Ca-La compound Ca5La (space group P4/mmm) by r2SCAN => nearest neighbours (Ca–La) 3.85 Å, nearest neighbours (Ca–Ca) 3.92 Å
SnTa3(PO4)6 (space group R3) by r2SCAN => nearest neighbours (P–O) 1.51 Å, nearest neighbours (Ta–O) 1.95 Å, nearest neighbours (Sn–O) 2.02 Å
Ra2FeNpO6 (space group I4/mmm) by r2SCAN+U => nearest neighbours (Fe–O) 2.04 Å, nearest neighbours (Np–O) 2.06 Å, nearest neighbours (Ra–O) 2.99 Å
Rh-Pt compound Rh3Pt5 (space group I-4m2) by r2SCAN => nearest neighbours (Rh–Pt) 2.72 Å, nearest neighbours (Rh–Rh) 2.72 Å, nearest neighbours (Pt–Pt) 2.74 Å
La2Zn4InSi3 (lanthanum zinc indium silicide) (space group P-4m2) by r2SCAN => nearest neighbours (Zn–Si) 2.39 Å, nearest neighbours (Zn–In) 2.62 Å, nearest neighbours (La–Zn) 3.31 Å
Cs3TbF6 (cesium terbium fluoride) (space group Fm-3m) by r2SCAN => nearest neighbours (Tb–F) 2.18 Å, nearest neighbours (Cs–F) 2.80 Å
CoCuGe (space group P4/nmm) by r2SCAN => nearest neighbours (Co–Ge) 2.34 Å, nearest neighbours (Cu–Ge) 2.42 Å
BaCaCuGe3 (barium calcium copper germanide) (space group Fmmm) by r2SCAN => nearest neighbours (Cu–Ge) 2.31 Å, nearest neighbours (Ca–Ge) 3.33 Å, nearest neighbours (Ba–Cu) 3.41 Å
Sr-Y-In compound Sr3YIn4 (space group P4/mmm) by r2SCAN => nearest neighbours (Y–In) 3.27 Å, nearest neighbours (Sr–In) 3.49 Å
La4Bi3Sb (lanthanum bismuth antimonide) (space group P2/c) by r2SCAN+rVV10 => nearest neighbours (La–Sb) 3.28 Å, nearest neighbours (La–Bi) 3.30 Å
C11H14BCoF4 (space group Cc) by r2SCAN+rVV10 => nearest neighbours (C–H) 1.08 Å, nearest neighbours (B–F) 1.40 Å, nearest neighbours (Co–C) 2.01 Å
Y-Nb-Pt compound Y3NbPt12 (space group P4/mmm) by r2SCAN => nearest neighbours (Nb–Pt) 2.76 Å, nearest neighbours (Pt–Pt) 2.76 Å, nearest neighbours (Y–Pt) 2.86 Å
LaIr2GeAs (space group P4/nmm) by r2SCAN => nearest neighbours (Ir–As) 2.46 Å, nearest neighbours (Ir–Ge) 2.50 Å, nearest neighbours (La–As) 3.23 Å
C13H9IN2O2 (space group P-1) by r2SCAN+rVV10 => nearest neighbours (C–H) 1.08 Å, nearest neighbours (O–N) 1.23 Å, nearest neighbours (C–N) 1.28 Å, nearest neighbours (C–C) 1.38 Å, nearest neighbours (C–I) 2.11 Å
Nb4ZnC2P (space group P-6m2) by r2SCAN => nearest neighbours (Nb–C) 2.17 Å, nearest neighbours (Nb–P) 2.54 Å, nearest neighbours (Nb–Zn) 2.85 Å
Na6PdP2 (sodium palladium phosphide) (space group R-3m) by r2SCAN => nearest neighbours (Pd–P) 2.40 Å, nearest neighbours (Na–P) 2.85 Å, nearest neighbours (Na–Na) 2.93 Å
TiTaWRh (space group P4mm) by r2SCAN => nearest neighbours (Ti–W) 2.72 Å, nearest neighbours (Ta–W) 2.74 Å, nearest neighbours (Ti–Rh) 2.74 Å
Hf-Fe-Co compound Hf5FeCo4 (space group P4/mmm) by r2SCAN => nearest neighbours (Hf–Fe) 2.72 Å, nearest neighbours (Hf–Co) 2.73 Å
dinickel germanide (Ni2Ge) (space group Pnma) by r2SCAN => nearest neighbours (Ni–Ge) 2.35 Å
Hf-Co-Ni-In compound HfCoNiIn (space group F-43m) by r2SCAN => nearest neighbours (Co–In) 2.71 Å, nearest neighbours (Hf–Co) 2.71 Å, nearest neighbours (Hf–Ni) 2.71 Å
MgNiIn4 (space group Cmcm) by r2SCAN => nearest neighbours (Ni–In) 2.66 Å, nearest neighbours (Mg–Ni) 2.84 Å, nearest neighbours (In–In) 2.93 Å
Cs2TbDyS4 (space group P-3m1) by r2SCAN+rVV10 => nearest neighbours (Dy–S) 2.76 Å, nearest neighbours (Tb–S) 2.77 Å, nearest neighbours (Cs–S) 3.45 Å
Y6Cu2C (yttrium copper carbide) (space group P21/c) by r2SCAN => nearest neighbours (Y–C) 2.45 Å, nearest neighbours (Y–Cu) 2.83 Å
Cu2Br3 (copper bromide) (space group Cc) by r2SCAN+rVV10 => nearest neighbours (Cu–Br) 2.34 Å
BaCuZnGe2 (barium copper zinc germanide) (space group I-4m2) by r2SCAN => nearest neighbours (Cu–Ge) 2.57 Å, nearest neighbours (Zn–Ge) 2.57 Å, nearest neighbours (Ba–Ge) 3.40 Å
Y-Ga-Al compound YGa6Al5 (space group Cmmm) by r2SCAN => nearest neighbours (Al–Al) 2.60 Å, nearest neighbours (Ga–Al) 2.76 Å, nearest neighbours (Y–Ga) 3.04 Å
BiCl2F (space group Immm) by r2SCAN+rVV10 => nearest neighbours (Bi–F) 2.25 Å, nearest neighbours (Bi–Cl) 2.74 Å
AgPdTe (space group P4/nmm) by r2SCAN => nearest neighbours (Pd–Te) 2.78 Å, nearest neighbours (Ag–Te) 2.84 Å
ScTaCo4 (space group F-43m) by r2SCAN => nearest neighbours (Co–Co) 2.40 Å, nearest neighbours (Sc–Co) 2.82 Å, nearest neighbours (Ta–Co) 2.82 Å
La6BiP2Se3 (space group C2/m) by r2SCAN+rVV10 => nearest neighbours (La–P) 2.97 Å, nearest neighbours (La–Se) 3.01 Å, nearest neighbours (La–Bi) 3.17 Å
CrMn2Ru (space group Fm-3m) by r2SCAN => nearest neighbours (Cr–Mn) 2.61 Å, nearest neighbours (Mn–Ru) 2.61 Å
Ni-Au-Sn compound NiAuSn2 (space group P-3m1) by r2SCAN => nearest neighbours (Ni–Sn) 2.63 Å, nearest neighbours (Ni–Au) 2.65 Å